First-principles data

formula	symmetry	system	theory	remark	result
GeTe7S16	R-3m, #166	-	HSE06+D3	-	volume per atom 22.9 Å³ per atom
orthorhombic ZnSiN2	Pna21, #33	-	r2SCAN	-	ion-clamped dielectric constant (r²SCAN) 4.78
Mo11FeSi24	C2, #5	-	r2SCAN	-	volume per atom 13.2 Å³ per atom
La6IrO12	R-3	-	r2SCAN	-	Wulff shape elongation 1; flatness of the crystal's equilibrium form 1.08; fractional area of the dominant set of symmetry-equivalent faces on the Wulff polyhedron 64 %; area-averaged γ of the equilibrium crystal shape (ECS) 0.787 J m⁻²; E_f of a 5 nm nanoparticle -3.023 eV/atom; sphericity of the Wulff shape 0.87
SrWN3	C2/c	-	r2SCAN+rVV10	-	volume per atom 16.0 Å³ per atom
SrZnOS	P63mc	-	r2SCAN	-	E_f -2.05 eV/atom
LiSb3O8	C2/c, #15	-	r2SCAN	-	magnetic moment 0.00 Bohr magnetons per atom
MgBeS2	I-42d	-	the study of doping limits (r2SCAN, against HSE06's band edges)	-	E_CBM − E_pin for n-type doping 0.17 eV; p-type doping limit above the VBM 0.23 eV; higher of the two doping limits, each measured into the gap from its band edge 0.23 eV
Hf3InN	Cmcm	neutral N vacancy, N-rich	r2SCAN	-	defect formation enthalpy ΔH_f 4.62 eV
MgC2S2O6F6	R-3, #148	-	HSE06+D3	-	theoretical smallest direct band-gap energy E_g,dir 8.94 eV; density ρ 2.36 g/cm^3; decomposition energy (negative if stable) 139 meV/atom
ErSiH	Cmcm, #63	-	derived from r2SCAN, and from the RPA on the lowest face (on RPBE's orbitals, with r2SCAN's relaxation)	-	Griffith critical stress intensity factor from the random-phase approximation 0.615 MPa √m
CaGa5	P6/mmm, #191	(0001) surface plane	LDA	-	surface energy per unit area 0.61 J m⁻²
BiAuCl6	P-1, #2	-	r2SCAN+rVV10	-	shear elastic modulus 9 GPa; Young's modulus (Y) 24 GPa
Sb2TeS5	Cmcm, #63	-	r2SCAN+rVV10	-	magnetic moment 0.00 Bohr magnetons per atom
MgGeP2	I-42d	face: (2 1 1)	r2SCAN+rVV10	-	contribution of {211} to the surface area of the equilibrium crystal shape (ECS) 4 %
SrPt4As6	C2/c, #15	hydrogen interstitial (H_i)	the study of a defect (r2SCAN, against HSE06's band edges)	-	ΔE_f of the defect at midgap under optimal growth conditions for its formation 1.34 eV
YWN2	P63/mmc, #194	(10-12) surface plane	r2SCAN	perhaps lowered by a distortion	surface energy per unit area 0.86 J m⁻²
Hg7Cd8RuSe8S8	P1, #1	-	r2SCAN+rVV10	-	B_0 52 GPa
Sr2Pd5As3	Ibam	-	r2SCAN	-	magnetic moment 0.00 Bohr magnetons per atom
Na2Sn2Se3	P21/c	(111) surface	r2SCAN+rVV10	-	surface energy per unit area 0.36 J m⁻²
La5SnSe4	I4/m, #87	-	r2SCAN+rVV10	-	B_0 68 GPa
wurtzite-stannite Cu2CdSiSe4	-	silver interstitial (Ag_i)	a hydrogen-like model (on r2SCAN's band mass)	a hydrogen-like estimate	donor ionization energy 0.02 eV; distance of the deepest charge transition level from the closer band edge 0.02 eV
Ca2Au2Hg	P4/mbm, #127	-	r2SCAN+rVV10	-	volume per atom 23.8 Å³ per atom
Mg2TeS	I-42d, #122	-	r2SCAN+rVV10	-	theoretical smallest direct band-gap energy E_g,dir 3.11 eV
V3Mo13	Amm2, #38	-	r2SCAN	-	magnetic moment 0.00 Bohr magnetons per atom
Pr2IrSi2	C2/m, #12	-	r2SCAN	4f moments left out	max. atomic moment 0.18 Bohr magnetons; μ_0M_s 0.00 T; unsigned degree of spin polarisation at E_F 0.00 %; ferromagnetic stabilization energy relative to the lowest competing magnetic order -6 meV per magnetic atom
orthorhombic LaYO3	Pnma, #62	-	r2SCAN	-	volume per atom 15.3 Å³ per atom
YCoSn	Pnma, #62	-	r2SCAN+rVV10	-	density ρ 7.10 g/cm^3; decomposition energy (negative if stable) 70 meV/atom; cohesive energy of the solid 4.79 eV/atom; density of states at the Fermi level 0.55 per eV per atom
Zr4CN3	R-3m, #166	(01-18) surface plane	r2SCAN	-	surface energy per unit area 1.62 J m⁻²
SrPt3Ag2	P6/mmm	-	r2SCAN	-	theoretical band gap 0.00 eV
Nb2ReMn3	P63/mmc, #194	(21-30) surface plane	r2SCAN	-	surface energy per unit area 2.58 J m⁻²
RbMnGaF6	P312, #149	-	r2SCAN	-	theoretical band gap 3.18 eV